DFT results

When the Ta–H complex (Ta_{Hf}–H_{i}) in baddeleyite-type HfO2 (M_tot = 0 μ_B at q = +2, M_tot = 1 μ_B at q = +1, metastable state at q = +1) is calculated with HISS + one-dimensional multiphonon theory with HSE06 coupling (remark: one charge is never the lowest (negative U); the pair isn't bound at some charges; near or past the s-wave limit, so it only shows fast capture; such values missed their lab check badly, and real capture can be far faster), the electron capture cross-section σn at room temperature via direct multiphonon emission, defect charge q = +2 before capture is 4.1e-14 cm².
We ran r2SCAN + one-dimensional multiphonon theory with HSE06 coupling on the Mg–vacancy complex (MgGa–VGa) in wurtzite GaN (total magnetic moment 2 μB for q = -2 and 1 μB for q = -3) (remark: the pair isn't bound at some charges; from an extrapolated curve; other routes probably dominate; such values missed their lab check badly, and real capture can be far faster) and found that its σp(T = 300 K) for direct multiphonon capture of a hole at a defect of charge -3 is 2.2e-22 cm².